Q: What does r²SCAN with hybrid band edges give for amorphous MgZrO3 on 4H-SiC (remark: a learned potential made the glass)?
A: The valence band offset (VBO, hole barrier) is 2.37 eV.

Task: estimate the r²SCAN with hybrid band edges result for the a-Sc0.7Y0.3O1.5/4H-SiC insulator-semiconductor interface (remark: a learned potential made the glass).
Answer: valence band offset (VBO, hole barrier) 2.25 eV